Crystal, Case, Functional, Remark, Activation barrier from reactants adsorbed at infinite separation [eV]
surface reaction RhCl(PF₃)₂(ads) + B(ads) → Rh(PF₃)₂(ads) + BCl(ads) on Rh(100), -, rev-vdW-DF2, "this method missed its lab check; a bond is so stretched that an adsorbate may be little more than its pieces; the barrier may be far too high, as the path may not begin at the reactant's lowest pose", 0.92
reaction Ru(EtCp)2* + H* → Ru(EtCp)* + EtCpH* on Ru(10-11), EtCpH: 1-ethylcyclopentadiene, rev-vdW-DF2, "this method missed its lab check; the path may rise further; only an estimate, as no saddle converged", 1.62
surface reaction CH₂CH(ads) + O(ads) → C₂H₂(ads) + OH(ads) on Ir(100), -, optB88-vdW//rev-vdW-DF2, the same calculation in rev-vdW-DF2 missed its lab check, 0.89
the reaction Al(CH3)3* + ZrF4* → Al(CH3)3F* + ZrF3* on Al-terminated D023-ZrAl3(110), -, optB88-vdW//rev-vdW-DF2, "the same calculation in rev-vdW-DF2 missed its lab check; the barrier may be too low, as DFT didn't follow the whole path", 1.42
the reaction Al(CH3)3F* + RuF4* → Al(CH3)2F* + Ru(CH3)F4* on Al/Ru-terminated RuAl(110), -, r²SCAN+rVV10//rev-vdW-DF2, the same calculation in rev-vdW-DF2 missed its lab check; a bond is so stretched that an adsorbate may be little more than its pieces; the energy of spin polarization is rev-vdW-DF2's; the path may not begin at the reactant's pose; the slab's lower magnetic state isn't used; further bonds break past the saddle, 0.88
reaction Cu(CH3)* + H* → Cu* + CH4* on Al/Cu-terminated η2-CuAl(001) (axes b < c < a), -, optB88-vdW//rev-vdW-DF2, the same calculation in rev-vdW-DF2 missed its lab check; a lower minimum lies just before the saddle, 1.20
Al(C₂H₅)₃* + CuI* → Al(C₂H₅)₃I* + Cu* on Al/Cu-terminated θ-CuAl₂(101), -, rev-vdW-DF2, "this method missed its lab check; only an estimate, as no saddle converged", 1.18
reaction Ti(CH3CH(CH3)O)* + H* → Ti* + CH3CH(CH3)OH* on Si/Ti-terminated C54-TiSi2(131) (axes a < b < c), -, optB88-vdW//rev-vdW-DF2, "the same calculation in rev-vdW-DF2 missed its lab check; the saddle is only one stage's, and another may be higher; DFT didn't follow the whole path", 2.36
Co(tmeda)Cl₂* + Si* → Co(tmeda)Cl* + SiCl* on Co(0001), tmeda: tetramethylethylenediamine, optB88-vdW//rev-vdW-DF2, "the same calculation in rev-vdW-DF2 missed its lab check; a bond is so stretched that an adsorbate may be little more than its pieces; close to its periodic image, so may depend on the cell's size; only an estimate, as no saddle converged; further bonds break past the saddle", 0.46
surface reaction W(CH₃)₆(ads) + H(ads) → W(CH₃)₅(ads) + CH₄(ads) on W(110), -, rev-vdW-DF2, "this method missed its lab check; the path may rise further; a lower path, on which other bonds change too, may exist; only an estimate, as no saddle converged; further bonds break past the saddle", 0.30
the reaction Ni(tmeda)Cl2* + Al(C2H5)2* → Ni(tmeda)Cl* + Al(C2H5)2Cl* on Al-terminated Ni2Al3(10-11), tmeda: tetramethylethylenediamine, rev-vdW-DF2, this method missed its lab check, 0.64
the reaction Mo(C6H6)2* + O* → Mo(C6H6)* + cyclo[CH(O)CHCHCHCHCH]* on Mo(110) precovered with 4.6 O per nm², 1.75 nm² cell, r²SCAN+rVV10//rev-vdW-DF2, "the same calculation in rev-vdW-DF2 missed its lab check on clean surfaces' barriers; the path may rise further; only an estimate, as no saddle converged", 1.14
the reaction ScI3* + H* → ScI2* + HI* on Al/Sc-terminated Al3Sc(111) precovered with 10.3 H per nm², 1.16 nm² cell, RPBE//rev-vdW-DF2, "the path's real top is probably higher; only an estimate, as no saddle converged", 2.12
surface reaction CH₃C(O)O(ads) + O(ads) → CH₂C(O)O(ads) + OH(ads) on Pt(111), -, RPBE//rev-vdW-DF2, -, 2.04
surface reaction CH₃NC(CH₃)O(ads) + O(ads) → CH₃C(O)NCH₂(ads) + OH(ads) on Ni(111), -, r²SCAN+rVV10//rev-vdW-DF2, the same calculation in rev-vdW-DF2 missed its lab check; the program warned about an electronic state, 1.27
elementary step SiCH₃* + H* → CH₄* + Si* on Mo₅Si₃(110) with Si termination, -, rev-vdW-DF2, "this method missed its lab check; a lower path, on which other bonds change too, may exist", 2.63
the reaction Mo(N(CH3)2)* + H* → Mo* + HN(CH3)2* on Mo/Si-terminated tetragonal MoSi2(110), -, optB88-vdW//rev-vdW-DF2, "the same calculation in rev-vdW-DF2 missed its lab check; the saddle is only one stage's, and another may be higher; DFT didn't follow the whole path", 0.90
the reaction Si2H6* + Cl* → SiH3SiH2* + HCl* on Si-terminated tetragonal WSi2(112) precovered with 8.0 Cl per nm², 1.24 nm² cell, r²SCAN+rVV10//rev-vdW-DF2, "the same calculation in rev-vdW-DF2 missed its lab check on clean surfaces' barriers; the surface itself rearranges; the layer rearranges into a lower form than its reference; the layer has a lower arrangement that the search missed; the barrier may be too high, as the path starts above the reactants' lowest state; the layer rearranges into a higher form than its reference, and a lower one may exist; may include a further rebuilding of the surface", 2.19
reaction RhCl(CO)2* + H* → Rh(CO)2* + HCl* on Si-terminated MnP-type RhSi(011) (axes b < a < c) precovered with 12.6 H per nm², simulation cell of 1.58 nm² in the surface plane, RPBE//rev-vdW-DF2, "the layer rearranges into a higher form than its reference, and a lower one may exist; it may split as it lands", 1.22